DFT (PBEsol) gives a (100)-oriented surface of Co₂AgCu (space group I4/mmm) (thickness t = 8.9 Å) a work function φ of 4.62 eV. DFT-LDA gives silicon-site silver in SiC₂N₄ (space group Pn3̄m) (1 of 4 replaced) a total spin magnetic moment of the cell of 0.911 μB and a largest atomic spin magnetic moment of 0.141 μB. hybrid DFT (HSE06) gives LaPSe (space group Pnma) a theoretical largest energy gap near the Fermi level of 0.411 eV and a theoretical energy of the lowest unoccupied state relative to the highest occupied state of 0.411 eV. PET-OMat-S (machine-learned potential) gives SbAsP6 (space group R3) a modulus of rigidity (Hill average) of 20.62 GPa, a VRH Young's modulus of 50.78 GPa, an elastic tensor component C11 of 51.37 GPa, an elastic tensor component C12 of 17.99 GPa, an elastic tensor component C13 of 20.00 GPa and an elastic tensor component C33 of 67.46 GPa. MACE-MPA-0 (machine-learned potential) predicts that TiNi₂Cu (space group Pmmn) has an atomic volume of 12.2 Å^3/atom. DFT (r2SCAN) gives copper-site indium in stannite-type Cu₂CdGeTe₄ (1 of 8 replaced) a lattice parameter a of 6.281 angstrom, a unit-cell parameter c of 12.12 angstrom, a mean distance between the dopant and its 4 nearest neighbours of 2.823 angstrom and a change in average atomic volume of 4.127 %. DFT (r2SCAN) predicts that a neutral native copper interstitial in Au₈CuGe₂ (space group C2/m) (33-atom host supercell) has a maximum host-atom displacement of 1.249 angstrom. DFT (PBEsol) gives a (001)-oriented surface of Mg₃RhGa₂ (space group Immm) (thickness t = 7.7 Å) a theoretical VBM–CBM gap of 0.00 eV.